* InGaAlAs3 (Imm2): PET-OMat-S (machine-learned potential) Debye temperature (elastic) 295.2 K